1. Y2TiAu6 [P6/mmm]: DFT-PBEsol (remark: doubtful) density of states within about 0.2 eV of the Fermi level 0.823 states/eV per atom
2. La₄PSe₃ [I4/mmm, no. 139]: optPBE-vdW density of states within about 0.2 eV of the Fermi level 0.546 states/eV per atom